* Tl2TaCl6 [P-3m1]: PBEsol mean atomic volume 26.2 Å³ per atom
* MgNi4O8 [R-3m], Cl substituting for O (3-fold site), 1 in 16: r2SCAN (remark: not the ground state) total spin moment ms of the cell 5 Bohr magnetons, max. atomic spin moment ms 1.670 Bohr magnetons
* BeO [P4_2/mnm], arsenic incorporated on the beryllium sublattice, 1 in 16: HSE06 lattice constant a 4.738 Å, c 2.708 Å, ⟨dNN⟩ (dopant site, 4-fold coordination) 2.096 Å, relative variation of the volume per atom 7.106 %
* Mn3Rh2Se8 [C2/m]: PBEsol+DMFT (remark: not the ground state) maximum dynamically screened moment of a d shell in the paramagnetic state 4.382 Bohr magnetons, maximum equal-time d-shell moment 4.438 Bohr magnetons
* La2O3 [R-3c]: PBEsol Voigt–Reuss–Hill shear modulus 41.70 GPa, modulus of elasticity (Hill average) 110.7 GPa, C11 214.9 GPa, C12 123.6 GPa, C13 70.32 GPa, C33 103.8 GPa
* AlIn2GaTeSeS2 [Pm]: PBEsol bulk modulus B0 30 GPa
* MgYAlGe2 [P3m1], (11-20) surface, 4.2 Å film: PBEsol surface energy γ 1.00 J/m^2
* Mg3SeTe2 [Cc]: PBEsol (remark: doubtful) harmonic mean of the directional hole effective masses 0.532 m0
* W3Si5C8 [Pm], N substituting for C (site 6 of 8), 1 in 16: TM (remark: doubtful: it includes the strain energy of another functional's geometry) substitution energy E_sub -1.01 eV
* MgScZr2 [P4mm], (110) surface, 8.9 Å film: PBEsol work function φ 3.63 eV
* 2H-WS2, silicon incorporated on the tungsten sublattice, 1 in 8: HSE06+D3(BJ) substitution energy E_sub 4.45 eV
* Rb2Cd5As4 [Cmcm], neutral Cd vacancy (site 2 of 3), 44-atom cell: HSE06 calculated widest gap in the density of states around EF 0.295 eV, calculated HOMO-LUMO energy gap ΔEHL 0.000 eV
* Rh2ZnIn5 [P4_2/m]: PET-OMAD-S (machine-learned potential) mean atomic volume 21.0 Å³ per atom
* ZrSnGeSiO8 [Pm]: MS1 (remark: doubtful: it includes the strain energy of another functional's geometry) mixing energy relative to Sn2GeSiO8 and Zr2GeSiO8 in the P2/m structure -0.353 meV atom⁻¹
* W2B [I4/mcm], (101) surface, 3.6 Å film: PBEsol near-Fermi-level density of states (DOS, window half-width ≈ 0.2 eV) 0.728 states/eV per atom
* CsSnS3, (110)-oriented film, about 7 Å thick: PBEsol CBM depth below vacuum 3.10 eV